GeCSi6 (Cm) / PBE (remark: doubtful: the cell and its end members may not have kept one structure) / enthalpy of mixing ΔH_mix from the C2/m end members GeSi3 and CSi3: -133.3 meV/atom